| Compound | System | Method | Remark | Change in the ferromagnetic slab's spin moment on coating [μB per molecule] |
|---|---|---|---|---|
| bare Ni(111) | ordered monolayer of the phosphonic acid C8H19O3P (R-PO(OH)2 → RPO3* + H2, R = octyl), 4.81 molecules per nm², 1 per cell | rev-vdW-DF2 | not checked against measurements; uncertain by about 0.2 μB | 0.7 |
| bare Co(0001) surface | ordered monolayer of the alkyne C8H6 (R-C≡CH → RCC* + ½ H2, R = phenyl), grafting density 3.81 molecules/nm², 2 per simulation cell | r2SCAN+rVV10 on rev-vdW-DF2 geometries | not checked against measurements; uncertain by about 0.2 μB | -0.5 |